Simulation summary

| compound | case | theory | result |
|---|---|---|---|
| gaseous Fe(CO)4(OH2) | - | PBE0-D3(BJ) | dipole moment μ 4.31 D; highest occupied molecular orbital eigenvalue, ε_HOMO -6.48 eV; calculated HOMO-LUMO separation 4.34 eV; zero point energy 157.0 kJ mol⁻¹; S°_298 448 J/(mol K); wavenumber of the strongest IR-active mode in the harmonic approximation 2062 1/cm |
| gaseous AlCpCl2 | - | PBE0-D3(BJ) | dipole moment μ 4.01 D; highest occupied molecular orbital eigenvalue, ε_HOMO -7.51 eV; calculated HOMO-LUMO separation 6.57 eV; zero point energy 230.5 kJ mol⁻¹; S°_298 387 J/(mol K); wavenumber of the strongest IR-active mode in the harmonic approximation 852 1/cm |
| neutral Ga atom interacting with a neutral Cs atom in vacuum | lowest electronic state found, positive if the Cs end is positive | scalar-relativistic r2SCAN | dipole at 0.7 Å internuclear separation 1.54 D; dipole at 0.8 Å internuclear separation 1.66 D; dipole at 0.9 Å internuclear separation 2.54 D; dipole at 1 Å internuclear separation 3.56 D; dipole at 1.1 Å internuclear separation 4.35 D; dipole at 1.2 Å internuclear separation 4.93 D |
| neutral Li atom interacting with a neutral Be atom in vacuum | lowest electronic state found, positive if the Be end is positive | scalar-relativistic r2SCAN | dipole at 0.05 Å internuclear separation 0.01 D; dipole at 0.07 Å internuclear separation 0.04 D; dipole at 0.1 Å internuclear separation 0.28 D; dipole at 0.125 Å internuclear separation -0.19 D; dipole at 0.15 Å internuclear separation -0.27 D; dipole at 0.2 Å internuclear separation -0.44 D |
| gaseous MoH(OSiH2OSiH2OSiH3)Cp2 | - | ωB97X-D3(BJ) | molecular dipole moment 6.36 D |
| gaseous SiMe2F(NHSiMe3) | name: fluorodimethyl(trimethylsilylamino)silane | ωB97M-V without VV10//ωB97X-D3(BJ) | molecular dipole moment 1.75 D |
| gaseous AlCl2(OSiH3) | - | PBE0-D3(BJ) | dipole moment μ 0.92 D; highest occupied molecular orbital eigenvalue, ε_HOMO -9.02 eV; calculated HOMO-LUMO separation 7.67 eV; zero point energy 86.6 kJ mol⁻¹; S°_298 388 J/(mol K); wavenumber of the strongest IR-active mode in the harmonic approximation 1154 1/cm |
| gaseous MgEt(OH) | name: ethyl(hydroxo)magnesium | ωB97M-V without VV10//ωB97X-D3(BJ) | molecular dipole moment 0.11 D |
| neutral P atom interacting with a neutral Cl atom in vacuum | lowest electronic state found, positive if the Cl end is positive | scalar-relativistic r2SCAN | dipole at 1.6 Å internuclear separation 1.46 D; dipole at 1.8 Å internuclear separation 0.64 D |
| gaseous GeMe3(NHtBu) | - | PBE0-D3(BJ) | dipole moment μ 0.57 D; highest occupied molecular orbital eigenvalue, ε_HOMO -6.19 eV; calculated HOMO-LUMO separation 5.89 eV; zero point energy 651.9 kJ mol⁻¹; S°_298 493 J/(mol K); wavenumber of the strongest IR-active mode in the harmonic approximation 837 1/cm |
| gaseous BiCl | name: bismuth monochloride | ωB97M-V without VV10//ωB97X-D3(BJ) | molecular dipole moment 3.00 D |
| gaseous BiCl2(OH) | - | PBE0-D3(BJ) | dipole moment μ 2.70 D; highest occupied molecular orbital eigenvalue, ε_HOMO -8.78 eV; calculated HOMO-LUMO separation 6.84 eV; zero point energy 39.2 kJ mol⁻¹; S°_298 357 J/(mol K); wavenumber of the strongest IR-active mode in the harmonic approximation 216 1/cm |
| gaseous MoOCl(OtBu) | name: (tert-butoxo)chlorooxomolybdenum | ωB97M-V without VV10//ωB97X-D3(BJ) | molecular dipole moment 4.23 D |
| neutral Cl atom interacting with a neutral Hf atom in vacuum | lowest electronic state found, positive if the Hf end is positive | scalar-relativistic r2SCAN | dipole at 1.3 Å internuclear separation -0.03 D; dipole at 1.4 Å internuclear separation 0.37 D; dipole at 1.5 Å internuclear separation 0.48 D; dipole at 1.6 Å internuclear separation 0.43 D; dipole at 1.8 Å internuclear separation 0.26 D; dipole at 2 Å internuclear separation 0.41 D |
| gaseous Cu(SiH2I) | - | ωB97X-D3(BJ) | molecular dipole moment 4.65 D |
| gaseous IrCl2 | name: iridium dichloride | ωB97M-V without VV10//ωB97X-D3(BJ) | molecular dipole moment 0.00 D |